DFT results

PBEsol+DMFT run on rhombohedral FePt₃Ni₃ intermetallic (R3m), (112̄0)-oriented surface, slab thickness = 4.0 Å finished: largest lasting moment of a d shell in the paramagnet = 2.881 μB, largest instantaneous moment of a d shell = 2.999 μB
PBEsol+DMFT run on tetragonal calcium cobalt carbide (CaCoC) (P4/nmm) finished: largest lasting moment of a d shell in the paramagnet = 0.060 μB, largest instantaneous moment of a d shell = 1.424 μB, mass enhancement of the quasiparticles = 1.103
PBEsol+DMFT run on tetragonal FePt₂ intermetallic (I4/mmm), (001)-oriented surface, slab thickness = 5.7 Å finished: largest lasting moment of a d shell in the paramagnet = 2.783 μB, largest instantaneous moment of a d shell = 2.966 μB
PBEsol+DMFT run on tetragonal LaMn₂GeSi(100) surface (I4mm), slab thickness = 8.0 Å finished: largest lasting moment of a d shell in the paramagnet = 2.835 μB, largest instantaneous moment of a d shell = 3.141 μB
PBEsol+DMFT run on triclinic Co₂B₂O₅ (P1̄) finished: largest lasting moment of a d shell in the paramagnet = 2.895 μB, largest instantaneous moment of a d shell = 2.914 μB
PBEsol+DMFT run on K2NiF4-type Sr₂RuO₄, sodium replacing strontium (NaSr), 1 out of 10 finished: largest lasting moment of a d shell in the paramagnet = 1.538 μB, largest instantaneous moment of a d shell = 2.153 μB
PBEsol+DMFT run on monoclinic manganese nickel selenide (MnNiSe₄) (C2/m) finished: largest lasting moment of a d shell in the paramagnet = 2.910 μB, largest instantaneous moment of a d shell = 3.198 μB
PBEsol+DMFT run on Rb2NaMnF6 (I4/mmm), Zn substituting for Mn, 1 in 4 finished: largest lasting moment of a d shell in the paramagnet = 3.893 μB, largest instantaneous moment of a d shell = 3.950 μB
PBEsol+DMFT run on tetragonal copper chromium tin sulfide (Cu₂CrSnS₄) (P4̄2m) finished: largest lasting moment of a d shell in the paramagnet = 4.195 μB, largest instantaneous moment of a d shell = 4.296 μB
PBEsol+DMFT run on RuCoCu2Al4 (P4mm) finished: largest lasting moment of a d shell in the paramagnet = 0.218 μB, largest instantaneous moment of a d shell = 1.336 μB
PBEsol+DMFT run on tetragonal magnesium cobalt germanide (Mg₂Co₂Ge) (P4/mbm) finished: largest lasting moment of a d shell in the paramagnet = 0.200 μB, largest instantaneous moment of a d shell = 1.344 μB
PBEsol+DMFT run on cubic MnAl intermetallic (Pm3̄m), antimony replacing aluminum (SbAl), 1 out of 16 finished: largest lasting moment of a d shell in the paramagnet = 1.979 μB, largest instantaneous moment of a d shell = 2.574 μB